DFT results

* FeCoPt (P6<sub>3</sub>/mmc, #194): MACE-MPA-0 (machine-learned potential) (remark: without LO-TO splitting) top optical phonon 236 cm⁻¹
* Cs<sub>2</sub>PoI<sub>6</sub> (Fm-3m, #225): N12 (remark: without LO-TO splitting) top optical phonon 134 cm⁻¹
* NaBa<sub>2</sub>O<sub>6</sub>Br (Fm-3m, #225): MACE-MPA-0 (machine-learned potential) (remark: without LO-TO splitting) top optical phonon 595 cm⁻¹
* Mg<sub>5</sub>Sc<sub>3</sub> (Cmmm, #65): PET-OMAD-S (machine-learned potential) (remark: without LO-TO splitting) top optical phonon 259 cm⁻¹
* TaNbNi (Fmmm, #69): HSE06 (remark: without LO-TO splitting) top optical phonon 344 cm⁻¹
* ZnGa<sub>2</sub>GeO<sub>6</sub> (P-6m2, #187): MACE-MPA-0 (machine-learned potential) (remark: without LO-TO splitting) top optical phonon 713 cm⁻¹
* CaTlInPbI<sub>6</sub> (R3, #146): PET-OMat-S (machine-learned potential) (remark: without LO-TO splitting) top optical phonon 145 cm⁻¹
* tin tetrafluoride (SnF<sub>4</sub>) (C2/c, #15), at 4 GPa: vdW-DF (remark: without LO-TO splitting) top optical phonon 496 cm⁻¹
* Ga<sub>4</sub>N<sub>2</sub>AsSb (Pmm2, #25): PET-OMAD-S (machine-learned potential) (remark: without LO-TO splitting) top optical phonon 606 cm⁻¹
* Pb<sub>3</sub>Zn<sub>5</sub>S<sub>6</sub>Te<sub>2</sub> (P3m1, #156): PBEsol (remark: without LO-TO splitting) top optical phonon 324 cm⁻¹
* Ti3Ru4Ni2Al3 (P-3m1), P-3m1 order with 67% unlike pairs: PET-OMat-S (machine-learned potential) (remark: without LO-TO splitting) top optical phonon 333 cm⁻¹
* Al<sub>6</sub>In<sub>2</sub>N (Fm-3m, #225): PET-OMat-S (machine-learned potential) (remark: without LO-TO splitting) top optical phonon 266 cm⁻¹
* ZrCr<sub>2</sub>Se<sub>8</sub> (P-3m1, #164): rVV10 (remark: without LO-TO splitting) top optical phonon 397 cm⁻¹
* BaAg2 (P6/mmm): SG4 (remark: without LO-TO splitting) top optical phonon 133 cm⁻¹
* ScCuAlSn (Pmmm, #47): HSE06 (remark: without LO-TO splitting) top optical phonon 310 cm⁻¹
* As<sub>4</sub>Se<sub>2</sub>S<sub>3</sub> (C2/c, #15): PET-MAD-S 1.6+D3(BJ) (machine-learned potential) (remark: without LO-TO splitting) top optical phonon 375 cm⁻¹
* TlPb<sub>2</sub>F<sub>5</sub> (I4/mmm, #139): rev-vdW-DF2 (remark: without LO-TO splitting) top optical phonon 352 cm⁻¹
* NaTi<sub>2</sub>Cl<sub>6</sub> (P-31m, #162): SevenNet-0 (machine-learned potential) (remark: without LO-TO splitting) top optical phonon 254 cm⁻¹
* Ca4Zr4O11 (Amm2): MACE-MPA-0 (machine-learned potential) (remark: without LO-TO splitting) top optical phonon 646 cm⁻¹
* SnSi3Bi4S4 (P1): PET-OMat-S+D3(BJ) (machine-learned potential) (remark: without LO-TO splitting) top optical phonon 481 cm⁻¹
* Ni<sub>3</sub>Al<sub>5</sub> (C2/m, #12): EAM (force field) (remark: without LO-TO splitting) top optical phonon 394 cm⁻¹
* Pd<sub>2</sub>S<sub>3</sub> (R-3, #148): PET-OMAD-S (machine-learned potential) (remark: without LO-TO splitting) top optical phonon 334 cm⁻¹
* Cs2YBiS4 (P2/m): PET-OMAD-S (machine-learned potential) (remark: without LO-TO splitting) top optical phonon 257 cm⁻¹
* CaCu<sub>2</sub>Se<sub>2</sub> (P-3m1, #164): PBEsol (remark: without LO-TO splitting) top optical phonon 216 cm⁻¹
* NiAu4 (I4/mmm): EAM (force field) (remark: without LO-TO splitting) top optical phonon 193 cm⁻¹
* LaRuSi2 (Cmcm): PET-OMat-S (machine-learned potential) (remark: without LO-TO splitting) top optical phonon 348 cm⁻¹
* Sc<sub>4</sub>AgZn<sub>2</sub>In (R-3m, #166): PET-OMat-S (machine-learned potential) (remark: without LO-TO splitting) top optical phonon 203 cm⁻¹
* ordered Hf<sub>0.5</sub>Zr<sub>0.5</sub> (P-6m2, #187), +3% biaxial strain in the (0001) plane, other dimensions held: r2SCAN (remark: without LO-TO splitting) top optical phonon 111 cm⁻¹
* Pt<sub>3</sub>Co<sub>3</sub>Al<sub>2</sub> (Pmmm, #47): EAM (force field) (remark: doubtful: it relaxed to a cell whose proportions differ from the given one's by over 8%; without LO-TO splitting) top optical phonon 311 cm⁻¹
* LiVPtZn (F-43m): PBEsol (remark: without LO-TO splitting) top optical phonon 433 cm⁻¹
* BaLa<sub>2</sub>SnO<sub>6</sub> (R-3, #148): MACE-MPA-0 (machine-learned potential) (remark: without LO-TO splitting) top optical phonon 559 cm⁻¹
* Ni<sub>3</sub>Pd (I4/mmm, #139): r2SCAN (remark: without LO-TO splitting) top optical phonon 273 cm⁻¹